Computed values

Formula & Symmetry & Case & Method & Result \\
\hline
ordered AlAs$_{0.4}$Sb$_{0.6}$ & I$\bar{4}$m2 & - & r2SCAN & lattice constant a 4.231 Å; lattice constant c 29.88 Å; density 4.035 g/cm³; mean distance to the nearest neighbour 2.565 Å; shortest distance from As to its first shell of neighbours 2.513 Å; longest distance from As to its first shell of neighbours 2.513 Å \\
BaCa3Ag2 & P4mm & - & r2SCAN & lattice constant a 3.831 Å; lattice constant c 13.73 Å; density 3.901 g/cm³; mean distance to the nearest neighbour 3.244 Å; mean distance from Ag to its 8 nearest neighbours 3.275 Å \\
MgLaCuP$_2$ & Cm & - & HSE06 & lattice constant a 7.208 Å; lattice constant b 4.163 Å; lattice constant c 6.900 Å; density 4.631 g/cm³; mean distance to the nearest neighbour 2.589 Å; mean distance from Cu to its 4 nearest neighbours 2.542 Å \\
MgTiIrGa & F-43m & -1% uniaxial strain along [111] & HSE06 & lattice constant a 6.178 Å; density 9.413 g/cm³; mean distance to the nearest neighbour 2.649 Å; shortest distance from Ti to its first shell of neighbours 2.643 Å; longest distance from Ti to its first shell of neighbours 2.686 Å; mean transverse strain 0.208 % \\